DFT results

Ba6Gd2W3O18 (R-3); DFT-HSE06; calculated min. direct gap: 4.16 eV